Simulation summary

crystal	symmetry	system	method	log10 of F's tracer diffusion coefficient (or its upper limit) at 800 K in the perfect crystal, in dynamics under a universal potential [cm²/s]	log10 of F's ionic conductivity (or its upper limit) at 800 K in the perfect crystal, in dynamics under a universal potential [S/cm]	activation energy of F's diffusion in the perfect crystal, in dynamics under a universal potential [eV]
BiKF4	I41/amd	element: F, temperature: 800, vacancies: 0	PET-MAD, by classical dynamics	-4.81	0.42	0.20